Computed values

crystal, symmetry, system, functional, remark, result
Si₂ON₂ (disilicon dinitride oxide), Cmc2₁, In incorporated on the Si sublattice, r2SCAN with HSE06 band edges, a further charge may be stable; this method missed its lab check, highest stable charge 0.00 e; lowest stable charge -3 e
amorphous InGaZnO4 of low density (5.53 g/cm³), -, "O atom (bonded to 1 In, 1 Ga and 2 Zn; 2.61 Å from the defect) at an O vacancy holding one H (charge -1; as H on metal; the missing O was bonded to 3 In and 1 Zn; nearest metals In at 1.7 Å, Zn at 2.0 Å, In at 2.5 Å, In at 2.7 Å and In at 2.8 Å)", LAK on r2SCAN geometries, "such values missed their lab check; a learned potential made the glass; it may ionize in a larger cell; metals trap two of the electrons, and in HSE06 such forms are almost never as stable as charge +1", quadrupole coupling C_Q of ¹⁷O -2.97 MHz
"hydroxylated (1̄11) surface of monoclinic ZrO₂, with 4.5 bridging OH groups per nm²", -, "H2 adsorbed on a full inhibitor layer of acetic acid (bound by AcOH + OH* → C2H3O2* + H2O; 4.5 per nm²), 1.33 nm² cell", transition-state theory on rev-vdW-DF2//r2SCAN+rVV10, r2SCAN+rVV10 missed its lab check on layers' densities and losses, log10 of the rate constant of molecular desorption in s⁻¹ (150 °C) 12.9
hexafluorobutadiene adsorbed on bare Pt(111), -, "coverage 0.94 per nm², intact", vdW-DF2, the same calculation in r2SCAN+rVV10 missed its lab check, adsorption energy (negative if bound) -1.64 eV
wurtzite-type AlN substituted with beryllium on 12.5% of the cation sites and compensating nitrogen vacancies on 4.17% of the nitrogen sites, -, "stress-free, one quasi-random Al42Be6N46 cell", HSE, -, longitudinal sound speed along c at open circuit 10.89 km/s
amorphous Al₂O₃ surface at a coverage of 7.2 OH per nm², -, "Cl atom (bonded to Ta; accepting an H bond from O; one of 4 alike) of intact adsorbed TaCl5, coverage 0.90 per nm²", r2SCAN on r2SCAN+rVV10 geometries, "one small patch, and a learned potential made the glass; the surface is metastable, as it has a lower form; a bond of the surface opens", "Bader charge of Cl (ground state) -0.65 e; Bader charge of Cl (with the core hole, counting its charge) 0.04 e; adsorbate's gain of Bader electrons with the core hole (which overstates the charge transfer) 0.13; range of the initial-state Cl 2p3/2 shifts over the like atoms (highest less lowest) 0.33 eV"
"Pca2₁ HfO₂ with 3.12% Ca on cation sites, compensated by vacancies on 1.56% of O sites", -, "clamped to the polar phase's (001) plane at -1% biaxial strain, in its own lowest orientation, one quasi-random Hf31CaO63 cell", r2SCAN+rVV10, not checked against measurements, energy relative to the polar Pca21 film 0.0 meV per formula unit
(100) boundary between ferroelectric domains with polarizations 180° apart in tetragonal KNbO₃, -, at -2% biaxial strain across the polar axis, r2SCAN+rVV10, not checked against measurements, "calculated band gap (of a single domain, on the supercell's k-mesh) 2.1 eV; calculated band gap (with the walls, on the supercell's k-mesh) 2.1 eV; valence band edge relative to a single domain's 0.00 eV; conduction band edge relative to a single domain's -0.01 eV"
the reaction WOCl4* + B* → WOCl3* + BCl* on W(110), -, -, RPBE//rev-vdW-DF2, this method puts whole depositions too far uphill, reaction energy (each species adsorbed separately) -1.11 eV
4H-carborundum, -, "Fe interstitial defect, 4H polytype, charge -1, spin 1/2, about C1 symmetry, nucleus: Si with 4 C at 1.78 to 1.90 Å, 3.8 Å from the atom with the most spin", HSE, the isotropic part lacks core polarization, principal ²⁹Si hyperfine value (smallest in size) -23.5 MHz; principal ²⁹Si hyperfine value (middle in size) -24.0 MHz; principal ²⁹Si hyperfine value (largest in size) -28.5 MHz
amorphous Ta2O5, -, "reaction Ta-O + HF → Ta-F + H-O of one molecule with one Ta-O bond, at one 2.01 Å bond picked for a low transition state, with the attacked Ta bonded to 5 O, and the leaving O to 3 Ta at angles of 100° and 141° to the bond", PBE0-D3(BJ) on r2SCAN+rVV10 geometries, the same calculation in r2SCAN+rVV10 missed its lab check on reaction energies; a learned potential made the glass; the search is unsure in glasses with a metal; the attacked bond doesn't fully break, "reaction energy (from the free gas and the empty glass, negative if favourable) -0.46 eV"
N(CH₃)₂(ads) → CH₃NCH₂(ads) + H(ads) on Al₃Sc(111) with mixed Al/Sc termination, -, -, harmonic transition-state theory on optB88-vdW//rev-vdW-DF2, the same calculation in rev-vdW-DF2 missed its lab check on barriers, "log10 of the forward rate constant in s⁻¹ (200 °C) 5.7; log10 of the forward rate constant in s⁻¹ (300 °C) 7.0; log10 of the forward rate constant in s⁻¹ (400 °C) 7.9; log10 of the backward rate constant in s⁻¹ (300 °C, per site at unit coverages) 2.2"